one-shot HSE06 on r²SCAN+rVV10 orbitals and geometries predicts that a free-standing (101) film of 8 cation layers cut from polar orthorhombic (Pca21) HfO2 (polar axis c, with 3 × (O replaced by NH) on each face per 36 Å² cell) (remark: not checked against measurements; includes the effect of the field from its faces' net charge; the bare film is only metastable; it may have no barrier to the lower form; only metastable) has an E(products) − E(reactants) per O replaced by NH when the bare slab reacts with NH3 and liberates H2O of 0.825 eV.
HSE06-D3(BJ)//r²SCAN+rVV10 with a CCSD(T) cluster correction predicts that the etch step (*O)3Si(OSi(CH3)3) + HF(g) + HF(g) → (*O)2SiF(OSi(CH3)3) + *OH + HF(g) (HF breaking the Si-O back bond, with a second HF as the proton's relay) on a-SiO2 with 2.1 OSiMe3/nm² and 2.1 OH/nm² (at the Si that starts bonded to O at 1.60, O at 1.60, O at 1.66 and O at 1.66 Å, whose 1.66 Å bond breaks, 1.45 nm² cell) (remark: not checked against measurements; a better way to the gas may need less; one patch of a glass that a learned potential made; one site of one small amorphous model; the reference surface relaxed to a lower form) has an energy required to desorb the volatile reaction product of 0.49 eV.
r²SCAN+rVV10 predicts that the etch step (*Ge)(*Si)SiCl2 + Cl2(g) → (*Ge)SiCl3 + *SiCl (Cl2 breaking the Si-Si back bond; once the site has reacted with 1 Cl2; Ge in place of one of the site's Si neighbours) on Si(100)-(2×1), with one Cl on each dimer atom (1.18 nm² cell) (remark: includes the strain of a crowded layer) has a r(Si–Cl) of the shorter new bond in the product of 2.03 Å and an equilibrium length of the longer new Si-Cl bond in the product of 2.13 Å.